Ti(N(CH3)2)4(g) + 6 SiH2I2(g) → TiSi2(s) + 4 SiHI3↑ + 4 CH3NCH2↑ + 6 H2↑ by ωB97M(2) with measured sublimation enthalpies and rev-vdW-DF2's formation energy of the solid (remark: the same calculation in ωB97M-V missed its lab check) -> reaction enthalpy at 298 K 3.71 eV
reaction MoH2Cp2(g) + 9 O2(g) → Mo(s) + 8 CO2(g) + 2 CO(g) + 6 H2(g) by ωB97M-V with measured sublimation enthalpies (remark: this method missed its lab check) -> reaction enthalpy at 298 K -37.01 eV
the reaction 1/2 [Cu(iPr-amd)]2(g) + 1/2 H2O2(g) → Cu(s) + CH3CH(CH3)NC(CH3)NC(CH3)CH3(g) + H2O(g), iPr-amd: N,N'-diisopropylacetamidinate by ωB97M-V with measured sublimation enthalpies (remark: this method missed its lab check) -> reaction enthalpy at 298 K -1.30 eV
reaction Ir(hfac)(CO)2(g) + 5/2 H2(g) → Ir(s) + 2 CF3CHO(g) + 2 CO(g) + CH4(g), hfac: hexafluoroacetylacetonate by CCSD(T) with measured sublimation enthalpies -> reaction enthalpy at 298 K 0.51 eV
deposition of solid W from gaseous W(C6H6)2 and HCHO by W(C6H6)2 + 6 HCHO → W + 6 C2H2 + 6 CO + 6 H2, with all other species gaseous by CCSD(T) with measured sublimation enthalpies -> reaction enthalpy at 298 K 10.17 eV
the reaction Ru(hfac)2(CO)2(g) + CH3CH(CH3)OH(g) → Ru(s) + 2 Hhfac(g) + CH3C(CH3)O(g) + 2 CO(g), Hhfac: hexafluoroacetylacetone (enol), hfac: hexafluoroacetylacetonate by ωB97M-V with measured sublimation enthalpies (remark: this method missed its lab check) -> reaction enthalpy at 298 K 1.55 eV
the reaction NiCp2(g) + SiCl4(g) + 3 H2(g) → NiSi(s) + 2 CpH(g) + 4 HCl(g) by ωB97M-V with measured sublimation enthalpies and rev-vdW-DF2's formation energy of the solid (remark: this method missed its lab check) -> reaction enthalpy at 298 K 1.26 eV
reaction Mo(CO)6(g) + 8 SiHCl3(g) → MoSi2(s) + 6 SiCl4(g) + 6 CO(g) + 4 H2(g) by CCSD(T) with measured sublimation enthalpies and rev-vdW-DF2's formation energy of the solid -> reaction enthalpy at 298 K 0.90 eV